First-principles data

Calculations on a vacancy in diamond (carbon) (spin state with total moment 1 μB for defect charge +1 and 0 μB for defect charge 0) with DD-r2SCAN (remark: the spin is unsure; may be a broken-symmetry spin state) yield a transition level above valence band (+1/0) of 0.68 eV and a transition level below conduction band (+1/0) of 4.91 eV. Calculations on cadmium substituting for silicon in tetragonal ordered Ge₀.₂₅Si₀.₇₅ (P4̄m2) (ordered alloy, Wyckoff position 2g with 2 Si and 2 Ge neighbors at an average distance of 2.38 Å) with hybrid DFT (HSE06) (remark: may be too deep; this method missed its lab check) yield a transition level above valence band (0/-1) of 0.38 eV and a transition level below conduction band (0/-1) of 0.54 eV. With DD-RSH-CAM, we obtain for an interstitial chromium atom in tetragonal zirconium(IV) oxide (remark: a lower state may be missing; less sure for a partly filled d or f shell; this method missed its lab check) a transition level above valence band (+4/+3) of 1.90 eV, a transition level below conduction band (+4/+3) of 4.77 eV, a transition level above valence band (+3/+2) of 4.88 eV, a transition level below conduction band (+3/+2) of 1.79 eV, a transition level above valence band (+2/+1) of 5.33 eV and a transition level below conduction band (+2/+1) of 1.34 eV. Calculations on an interstitial carbon atom in zinc-blende Si₀.₅Ge₀.₅ (F4̄3m) (ordered alloy, total magnetic moment 1 μB for q = +1 and 0 μB for q = 0) with DFT (r2SCAN) (remark: this method missed its lab check) yield a transition level above valence band (+1/0) of 0.11 eV and a transition level below conduction band (+1/0) of 0.67 eV.